Calculated properties

At the EAM (force field) level, the (11-20) surface of FePt (R-3m) (8.1 Å film) shows a surface energy σ of 2.83 J/m2.

At the PET-OMAD-S (machine-learned potential) level, MoSi6W2 (001) (Fmmm) (20.4 Å thick) shows a surface energy σ of 2.21 J/m2.

At the PBE+rVV10L level, zirconium nitride (10-10) (P6_3/mmc) (8.2 Å thick) (remark: doubtful: it includes the strain energy of another functional's geometry) shows a surface energy σ of 1.85 J/m2.

According to PBE+D3, the (001) surface of ZnSn2O5 (Cmcm) (10.4 Å film) (remark: doubtful: it includes the strain energy of another functional's geometry) has a surface energy σ of 1.79 J/m2.

At the r2SCAN level, the (100) surface of Ir2NiSi6 (I4/mmm) (7.9 Å film) (remark: doubtful: it includes the strain energy of another functional's geometry) shows a surface energy σ of 1.49 J/m2.

According to PBE, the (110) surface of Na2HF (P4/mmm) (9.4 Å film) (remark: doubtful: it includes the strain energy of another functional's geometry) has a surface energy σ of 0.20 J/m2.

At the SevenNet-0 (machine-learned potential) level, ordered Mg0.2Cd0.6Zn0.2Te (11-20) (R3m) (4.5 Å thick) shows a surface energy σ of 0.15 J/m2.

At the PBEsol level, FMgNZn (11-20) (P-6m2) (3.5 Å thick) shows a surface energy σ of 0.48 J/m2.